DFT results

PBEsol predicts that Bi at the Hg position in Hg1 Se3 Zn2 (space group Cc) (1 in 6) (remark: doubtful) has a substitutional energy of 1.25 eV.